Simulation summary

HSE run on TiAl3-type Pd3In in I4/mmm, Ni substituting for Pd (site 1 of 2), 1 in 24 finished: energy of substitution = 0.87 eV